Calculated properties

According to SevenNet-l3i5 (machine-learned potential), AuAg3In [R3m] (+1.5% biaxial strain in the (0001) plane) has a volume of 19 Å³ per atom.
At the GFN1-xTB (tight binding) level, NbMoSe4 [Cm, no. 8] (+1.5% uniaxial strain parallel to [100]) shows a volume of 18 Å³ per atom.